Computed values

At the LDA level, VHf₂S₂Se₄ (space group P3m1) (lattice parameters set to Hf₂ZrS₂Se₄ values) shows a magnetic moment of 0.12 μ_B/atom.